Crystal & Symmetry & Case & Functional & Remark & Isotropic part of the ²⁹Si hyperfine tensor [MHz] & ²⁹Si anisotropic HFCC A$_{aniso}$ (A∥ = A$_{iso}$ + 2A_aniso) [MHz] \\
\hline
diamond cubic Si & Fd-3m & interstitial Tc, charge 0, spin 1/2, about D2d symmetry, nucleus: Si with 4 Si at 2.35 to 2.39 Å and 1 Tc at 2.74 Å, 2.74 Å from the atom with the most spin, mean of 4 alike & r2SCAN on HSE06 geometries & sensitive to the k-mesh; the isotropic part lacks core polarization & 16.6 & -0.71 \\
α-quartz silica & - & F substitutional on O adjacent to a H interstitial, charge +1, spin 1/2, about C1 symmetry, nucleus: Si with 3 O at 1.57 to 1.59 Å and 1 F at 1.79 Å, 1.98 Å from the atom with the most spin & r2SCAN on HSE06 geometries & this charge is never the stable one; the isotropic part lacks core polarization & 21.8 & -2.71 \\
4H-SiC & P63mc & B on C's site next to interstitial O, 4H polytype, charge 0, spin 1/2, on the hexagonal site of C, about Cs symmetry, nucleus: Si with 1 O at 1.63 Å and 3 C at 1.85 Å, 2.68 Å from the atom with the most spin & r2SCAN on HSE06 geometries & this charge is never the stable one; the isotropic part lacks core polarization & -61.2 & -5.08 \\
β-silicon nitride & - & P substitutional on N, charge -1, spin 1/2, on the N site with 3 Si at a mean 1.74 Å, about C1 symmetry, nucleus: Si with 4 N at 1.71 to 1.73 Å, 4.77 Å from the atom with the most spin & DD-PBE0 on HSE06 geometries & this charge is never the stable one; the isotropic part lacks core polarization & -71.7 & -3.45 \\